DFT results

Compound  System  Method  Remark  σ_peak (O K-edge absorption, 1st of 2 peaks) [Mb]  O K-edge XANES peak height (absolute cross section, 2nd of 2 peaks) [Mb]
a-InGaZnO₄ (low density, 4.75 g/cc)  O atom (neighbours Ga at 1.85 Å (which has 4 O), Ga at 1.88 Å (4 O), In at 2.20 Å (6 O)), non-defective cell, melt-quench realization 6, spectrum broadened by 1 eV, photon energies calibrated using the experimental ZnO peak  LAK with a full core hole on r²SCAN geometries  not checked against measurements; a learned potential made the glass  1.16  0.88